DFT results

[r2SCAN+rVV10] wurtzite AlN(0001) thin-film capacitor with its top and bottom Pt(111) electrodes shorted together, 8 cation planes thick, fcc Pt strained to fit the film, abrupt single-domain model, with 1/3 H added for each outermost cation at its top interface, polarized toward the top interface, planes counted from the interface that the polarization points away from (remark: not checked against measurements; an electrode reconstructed): cation–anion polar displacement along the film normal in cation plane 7 = 0.59 Å, cation–anion polar displacement along the film normal in cation plane 8 = 0.62 Å